Task: estimate the r²SCAN result for Sr3Zn4Sb4 in Immm.
Answer: density of states within about 0.4 eV of the Fermi energy 0.327 states/eV per atom

Task: estimate the GGA-PBE result for CaLi3 in No. 221.
Answer: density of states within about 0.4 eV of the Fermi energy 0.733 states/eV per atom, intraband plasma frequency ω_p (isotropic average) 5.654 eV and (ρλ)_avg over directions 10.26 10⁻¹⁶ Ω m²

Task: estimate the GGA-PBE result for Ta substituting for W in TiWN in P3m1 (1 in 9).
Answer: density of states within about 0.4 eV of the Fermi energy 0.433 states/eV per atom

Task: estimate the GGA-PBEsol result for Sc3ThAs4 in No. 221.
Answer: density of states within about 0.4 eV of the Fermi energy 0.276 states/eV per atom, Hill-averaged shear modulus G_H 54.18 GPa, Hill Young's modulus E_H 136.3 GPa, highest phonon frequency at q = 0 for the cell used in the calculation 252.7 cm-1, mixing enthalpy with respect to Fm-3m ThAs and Fm-3m ScAs 93.17 meV atom⁻¹ and Poisson's ratio (Voigt–Reuss–Hill average) 0.258

Task: estimate the revTPSS result for Ga substituting for Si (site 5 of 5) in SiSn in R3m (20% Ga).
Answer: density of states within about 0.4 eV of the Fermi energy 0.246 states/eV per atom

Task: estimate the PBE+rVV10L result for a neutral Cd interstitial in Cd2SSe in No. 166 (calculated in a cell of 28 atoms).
Answer: density of states within about 0.4 eV of the Fermi energy 0.110 states/eV per atom

Task: estimate the r²SCAN result for NiAg3In8 in P422.
Answer: density of states within about 0.4 eV of the Fermi energy 0.372 states/eV per atom and mixing enthalpy with respect to I4/mcm AgIn2 and I4/mcm NiIn2 16.99 meV atom⁻¹

Q: What does revPBE give for Mn on the Co site in NiCoSi4 in No. 59 (1-in-4 replacement)?
A: The density of states within about 0.4 eV of the Fermi energy is 0.307 states/eV per atom.

Task: estimate the DFT-LDA result for PdMn in No. 221 (remark: doubtful).
Answer: density of states within about 0.4 eV of the Fermi energy 0.626 states/eV per atom

Q: What does PBE+D3(BJ) give for Sb on the Se site (site 3 of 4) in MoWSe2Te2 in No. 6 (25% Sb doping)?
A: The density of states within about 0.4 eV of the Fermi energy is 0.360 states/eV per atom.

Task: estimate the r²SCAN+rVV10 result for TiAs in No. 194.
Answer: density of states within about 0.4 eV of the Fermi energy 0.520 states/eV per atom

Q: What does MS2 give for a neutral C vacancy (site 5 of 6) in VNbTa2Ti2C6 in No. 38 (calculated in a cell of 24 atoms)?
A: The density of states within about 0.4 eV of the Fermi energy is 0.391 states/eV per atom.